DFT results

At the rev-vdW-DF2 level, the reaction CH3C(O)2CHC(CH3)O* → CH3C(CH)O* + CH3C(O)O* on Ir(111) (remark: not checked against measurements) shows a surface reaction energy ΔE, each adsorbate in its own cell of -1.23 eV.

At the rev-vdW-DF2 level, the surface reaction Al(CH3)2Cl(ads) + TaBr5(ads) → Al(CH3)2BrCl(ads) + TaBr4(ads) on Al-terminated Al3Ta(110) (remark: this method puts whole depositions too far uphill) shows a surface reaction energy ΔE, each adsorbate in its own cell of -0.90 eV.

According to r2SCAN+rVV10//rev-vdW-DF2, the reaction SiH2Br2* → SiHBr2* + H* on Si-terminated hexagonal MoSi2(10-11) (remark: not checked against measurements; the surface itself rearranges) has a surface reaction energy ΔE, each adsorbate in its own cell of -1.06 eV.

At the optB88-vdW//r2SCAN+rVV10 level, the reaction Ru(dmbd)(CO)3 → Ru(CO)3* + dmbd* (Ru(dmbd)(CO)3 = tricarbonyl(2,3-dimethylbutadiene)ruthenium) at a full inhibitor layer of ethanol (bound by EtOH → C2H5O* + ½ H2; 4.7 per nm²), less one molecule per cell, on clean (111) surface of copper (surface cell area 1.48 nm²) (remark: not checked against measurements; the inhibitors move aside, over an unknown barrier) shows a reaction energy with the products still adsorbed, referenced to the separated reactants of -0.94 eV.

According to r2SCAN+rVV10//rev-vdW-DF2, formation of TiCl* and HCl* from TiCl2* and H* on Al-terminated γ-TiAl(110) (remark: this method puts whole depositions too far uphill; the energy of spin polarization is rev-vdW-DF2's; the slab's lower magnetic state isn't used) has a surface reaction energy ΔE, each adsorbate in its own cell of 2.65 eV.

According to RPBE//r2SCAN+rVV10, the reaction Cl* + H* → HCl(g) (recombinative desorption) at two bonded surface atoms (Si-Cl and Ge-H) on otherwise hydrogen-covered silicon (110) surface (1.25 nm² supercell) (remark: not checked against measurements) has a reaction energy with products at infinite separation of 1.93 eV, a reaction energy to the adsorbed products, before desorption of 2.06 eV and a desorption energy of the gaseous product of -0.13 eV.

At the HSE06-D3(BJ)//r2SCAN+rVV10 level, the reaction NH2* + BuSH → SBu* + NH3 (BuSH = butanethiol) on amorphous Si2N2O surface terminated with 1.7 NH2, 3.4 OH and 3.4 NH groups per nm² (surface cell area 1.18 nm²) (remark: not checked against measurements; its edge-sharing tetrahedra may be unusually reactive; one patch of a glass that a learned potential made; the slab has a lower form) shows an overall reaction energy, separated reactants to separated products of -0.33 eV.

According to optB88-vdW//r2SCAN+rVV10, the reaction [CH3S]* + MoCl5 → Cl* + [CH3S]MoCl4 at a full inhibitor layer of methanethiol (bound by MeSH + OH* → CH3S* + H2O; 4.5 per nm²), less one molecule per cell, on amorphous Al2O3 surface bearing 7.2 OH groups per nm² (surface cell area 1.11 nm²) (remark: not checked against measurements; one patch of a glass that a learned potential made; the slab has a lower form) has a reaction energy with the products still adsorbed, referenced to the separated reactants of -1.81 eV and an overall reaction energy, separated reactants to separated products of -0.86 eV.

According to optB88-vdW//rev-vdW-DF2, the CCHCHCCHCC* fragmentation step giving CHCCHCC* + CHC* on an Mo(110) slab (remark: not checked against measurements) has a surface reaction energy ΔE, each adsorbate in its own cell of -0.53 eV.

According to HSE06-D3(BJ)//r2SCAN+rVV10, the reaction N-H* + CoCp2 → N-Co(C5H5)* + CpH (CoCp2 = bis(cyclopentadienyl)cobalt) on amorphous Si3N4 with 4.3 NH2 and 4.3 NH per 100 Å² of surface (surface cell area 1.16 nm²) (remark: not checked against measurements; its edge-sharing tetrahedra may be unusually reactive; its electronic state is in doubt; one patch of a glass that a learned potential made; the slab has a lower form) has an overall reaction energy, separated reactants to separated products of 0.70 eV and a desorption energy of the gaseous by-product of 0.83 eV.

At the rev-vdW-DF2 level, the splitting of surface-bound Mo(OH)Cl2 into surface-bound Mo(OH)Cl and one chlorine adatom on the (001) face of beta-Mo2N terminated by molybdenum and nitrogen (remark: this method puts whole depositions too far uphill) shows a surface reaction energy ΔE, each adsorbate in its own cell of -0.21 eV.

According to RPBE//rev-vdW-DF2, the conversion of surface-bound RuCl2(CO)3 and BH2 into surface-bound RuCl(CO)3 and BH2Cl on Ru(0001) (remark: this method puts whole depositions too far uphill) has a surface reaction energy ΔE, each adsorbate in its own cell of -0.34 eV.

At the RPBE//rev-vdW-DF2 level, the surface reaction SiClOC(CH3)(CHC(CH3)(O))(ads) → acac(ads) + SiCl(ads) on PtSi(011) with Si termination (lattice parameters b < a < c) (acac: acetylacetonate) (remark: not checked against measurements) shows a surface reaction energy ΔE, each adsorbate in its own cell of 0.47 eV.

According to rev-vdW-DF2//r2SCAN+rVV10, the reaction Ga (adatom) + Ge (top layer) → Ga (top layer) + Ge (adatom) (an adatom's exchange into the top layer) on 2×1 reconstruction of the clean Ge(001) surface (2.56 nm² supercell) (remark: not checked against measurements) has an energy change of the reaction of 0.37 eV.

According to rev-vdW-DF2//r2SCAN+rVV10, the reaction Mo(CO)6 → Mo(CO)5* + CO* at a full inhibitor layer of pyrrole (bound by pyrrole → C4H4N* + ½ H2; 4.7 per nm²) on bare W(110) (1.48 nm² cell) (remark: not checked against measurements; the inhibitors move aside, over an unknown barrier) has a reaction energy with the products still adsorbed, referenced to the separated reactants of -0.47 eV.

At the optB88-vdW//rev-vdW-DF2 level, the reaction SiH4* + Br* → SiH3* + HBr* on Si-terminated ZrSi2(021) (axes c < a < b) (remark: not checked against measurements) shows a surface reaction energy ΔE, each adsorbate in its own cell of 0.74 eV.

At the optB88-vdW//rev-vdW-DF2 level, CH2NH2* → CHNH2* + H* on Si-terminated TiSi(210) (b < c < a) (remark: not checked against measurements) shows a surface reaction energy ΔE, each adsorbate in its own cell of -0.12 eV.

At the rev-vdW-DF2 level, CH3F_ads → CH3_ads + F_ads on silicon-terminated NiSi2(111) (remark: not checked against measurements) shows a surface reaction energy ΔE, each adsorbate in its own cell of -2.71 eV.

According to RPBE//rev-vdW-DF2, *Co(NO) → *Co + *NO on CoSi(100), Co/Si-terminated (remark: this method puts whole depositions too far uphill) has a surface reaction energy ΔE, each adsorbate in its own cell of 0.36 eV.

At the r2SCAN+rVV10//rev-vdW-DF2 level, the reaction COOH* → CO2* + H* on Al-terminated RuAl(100) (remark: not checked against measurements) shows a surface reaction energy ΔE, each adsorbate in its own cell of -0.68 eV.

At the optB88-vdW//rev-vdW-DF2 level, the reaction cyclo[C(C)CCHCHCH]* → cyclo[CCCHCHCH]* + C* on Al/Ni-terminated NiAl(110) (remark: not checked against measurements) shows a surface reaction energy ΔE, each adsorbate in its own cell of 0.14 eV.

At the rev-vdW-DF2//r2SCAN+rVV10 level, the reaction GaCl3(g) → GaCl2* + Cl* (dissociative adsorption) at the two atoms of one dimer (bare Ge and bare Ge) on H/Ge(001)-(2×1), H-covered everywhere but the reaction site (2.56 nm² supercell) (remark: not checked against measurements) shows a product energy referenced to the separated reactants, at the energetically preferred site found of -1.81 eV.

According to rev-vdW-DF2, the reaction of adsorbed Ta(CH3)3Cl2 with adsorbed Si to form adsorbed Ta(CH3)3Cl and adsorbed SiCl on the Si-terminated (10-12) facet of TaSi2 (remark: this method puts whole depositions too far uphill) has a surface reaction energy ΔE, each adsorbate in its own cell of -0.03 eV.

At the r2SCAN on r2SCAN+rVV10 geometries level, the reaction Si-O + HBr → Si-Br + H-O of one molecule with one Si-O bond in phosphosilicate glass with one P to eight Si (modelled as Si32P4O74) (at one 1.63 Å bond picked for a low product, with the attacked Si bonded to 4 O, and the leaving O to 2 Si at an angle of 137° to the bond) (remark: the same calculation in r2SCAN+rVV10 missed its lab check on reaction energies; the glass is a bond-switching model) shows a reaction energy relative to the gas-phase molecule and the pristine glass (negative = exothermic) of 0.13 eV.